Rh₄Zn₂GaGe in P4/mmm was studied in r2SCAN, where its average Rh Bader charge equals -0.55 e, its average Zn Bader charge equals 0.54 e, its average Ga Bader charge equals 0.65 e and its average Ge Bader charge equals 0.46 e.
Within r2SCAN, CaLaIr₄ in F4̄3m is found to have an ε_2^inter(3 eV) of 9.6 and an ε_2^inter(5 eV) of 6.8.
W6Fe6C in Fd-3m was studied in r2SCAN with spin–orbit coupling, where its spin magnetization equals 0.98 T.
Within r2SCAN, La2Au4SnGe3 in P-4m2 is found to have an average La Bader charge of 1.65 e, an average Au Bader charge of -0.93 e, an average Sn Bader charge of 0.37 e and an average Ge Bader charge of 0.01 e.
Within r2SCAN, YCo₃Sn₂ in P6/mmm is found to have an electronic density of states at the Fermi level N(E_F) of 0.58 per eV per atom.
PmCmV2O8 in I-4m2 was studied in r2SCAN, where its E_form equals -3.22 eV per atom.
Y3Zr2Sb3 in P63/mcm was studied in r2SCAN+rVV10, where its Zr–Zr nearest-neighbor distance equals 2.99 Å and its minimum Y–Sb interatomic distance equals 3.02 Å.
Within r2SCAN, Pd₆AuIn in P6̄m2 is found to have a reflectance (λ = 450 nm) of 51 %, a reflectance (λ = 550 nm) of 57 %, a reflectance (λ = 633 nm) of 63 % and a reflectance (λ = 650 nm) of 63 %.
Ca₂LaMg₂ in Cmcm was studied in r2SCAN, where its number of electrons in occupied 5d states per La atom equals 2.9, its centre of gravity of the occupied La 5d states with respect to the Fermi energy equals -0.99 eV, its number of electrons in occupied 4f states per La atom equals 0.1 and its centre of gravity of the occupied La 4f states with respect to the Fermi energy equals -0.53 eV.
Within r2SCAN, Y₂Pd₃AgAl₄ in P4̄m2 is found to have a real relative permittivity (n² − k²) at 633 nm of -10 and an imaginary part of the dielectric constant at a wavelength of 633 nm of 8.3.
Within r2SCAN, Ca₃Au₂ in P4/mbm is found to have a Bader volume averaged over Ca sites of 17.1 Å³ and a Bader volume averaged over Au sites of 40.9 Å³.
Within r2SCAN with spin–orbit coupling, RbCu₃O₂ in P3̄m1 is found to have a valence-band spin splitting of 0.00 meV, a valence-band spin-splitting constant of 0.00 eV Å, a spin splitting Δ_CB of 0.00 meV and a conduction-band spin-splitting coefficient α of 0.00 eV Å.